First-principles data

Crystal; Space group; Case; Theory; Mean bond length at the Ba site for 3-fold coordination [Å]; Mean bond length at the Ca site for 3-fold coordination [Å]
ordered Ba0.5Ca0.5ZnBiH; Pm; 2 + 2 superlattice; HSE; 2.742; 2.554